| crystal | space group | case | theory | remark | result |
|---|---|---|---|---|---|
| Rh2RuAl4 | R3m, #160 | -1% (0001) biaxial strain | MVS | doubtful: the average over energy may be far from the value at the Fermi level itself, and can even change the other way | electronic density of states near the Fermi level (within about 0.2 eV) 0.542 states/eV per atom |
| SnS2 | P63/mmc | - | rev-vdW-DF2 | - | electronic density of states near the Fermi level (within about 0.2 eV) 0.243 states/eV per atom |
| Ga3Al2N4Sb | Cm, #8 | (001)-plane biaxial strain: +3%, cell clamped out of plane | DFT-r2SCAN | - | electronic density of states near the Fermi level (within about 0.2 eV) 0.198 states/eV per atom |
| A15 Cr3Ge | - | uniaxial strain ∥ [111]: -0.5% | mBEEF | - | electronic density of states near the Fermi level (within about 0.2 eV) 0.699 states/eV per atom; energy relative to the unstrained structure 0.338 meV/atom; longitudinal stress in uniaxial tension (+) or compression (−) -1.697 GPa |
| Co4Pt5Cu | P4/mmm, #123 | +3% (001) biaxial strain | DFT-r2SCAN | - | electronic density of states near the Fermi level (within about 0.2 eV) 0.793 states/eV per atom; DOS spin polarization near E_F -64.89 %; maximum local spin moment 2.237 μB; orbital magnetic moment of the most magnetic element 0.110 μB; energy relative to the unstrained structure 22.32 meV/atom; average in-plane stress (tensile positive) 7.602 GPa |
| TaTiMoPd | P4mm, #99 | +1.5% [100]/[001] shear strain | DFT (LDA) | - | electronic density of states near the Fermi level (within about 0.2 eV) 0.768 states/eV per atom; avg. Fermi velocity v_F 3.553 10⁵ m/s; energy relative to the unstrained structure 0.742 meV/atom; shear stress σ_s 0.995 GPa |
| Ta5Cu | C2/m, #12 | constrained to the Mo5Cu lattice | DFT-HSE06 | - | electronic density of states near the Fermi level (within about 0.2 eV) 0.661 states/eV per atom |
| CuMg5 | P4/mmm, #123 | - | DFT-HSE06 | doubtful | electronic density of states near the Fermi level (within about 0.2 eV) 0.326 states/eV per atom |
| Fe3Co3Pt2 | Fmmm, #69 | - | N12 | - | electronic density of states near the Fermi level (within about 0.2 eV) 1.029 states/eV per atom; DOS spin polarization near E_F -43.48 %; maximum local spin moment 2.608 μB |
| Lu3O | P63/mcm, #193 | -1.6% (10-10) biaxial strain | DFT-r2SCAN | - | electronic density of states near the Fermi level (within about 0.2 eV) 0.858 states/eV per atom; average in-plane stress (tensile positive) -2.470 GPa |
| NbS2 | R-3m, #166 | [1-100] axis strained by +4.5%, remaining dimensions unchanged | rVV10 | - | electronic density of states near the Fermi level (within about 0.2 eV) 0.712 states/eV per atom; avg. Fermi velocity v_F 3.823 10⁵ m/s; energy relative to the unstrained structure 16.77 meV/atom; longitudinal stress in uniaxial tension (+) or compression (−) 5.652 GPa |
| MnPt4Zn3 | Pmmm, #47 | - | DFT-HSE06 | - | electronic density of states near the Fermi level (within about 0.2 eV) 0.177 states/eV per atom; DOS spin polarization near E_F -8.63 %; maximum local spin moment 4.393 μB |
| HfSTe | Aem2, #39 | - | v2-sregTM | - | electronic density of states near the Fermi level (within about 0.2 eV) 0.173 states/eV per atom |
| TaB2 | P6/mmm, #191 | constrained to the CrB2 lattice | r²SCAN+rVV10 | - | electronic density of states near the Fermi level (within about 0.2 eV) 0.235 states/eV per atom; avg. Fermi velocity v_F 11.20 10⁵ m/s; G_VRH 344.1 GPa; VRH-averaged elastic modulus E 857.4 GPa; elastic modulus C11 987.5 GPa; elastic modulus C12 289.7 GPa |
| VRh3 | Pm-3m, #221 | -1.6% (001) biaxial strain | r²SCAN+rVV10 | doubtful: the average over energy may be far from the value at the Fermi level itself, and can even change the other way | electronic density of states near the Fermi level (within about 0.2 eV) 0.545 states/eV per atom |
| Ag2Ni | P-3m1 | on the lattice of Pt2Ni | DFT-HSE06 | - | electronic density of states near the Fermi level (within about 0.2 eV) 0.414 states/eV per atom; avg. Fermi velocity v_F 7.014 10⁵ m/s |